GGA-PBEsol predicts that Ge5SiN8 (space group R-3m) has an electron effective mass of 0.40 electron masses.

r²SCAN gives SnSi4C5 (space group P3m1) an electron effective mass of 0.33 electron masses.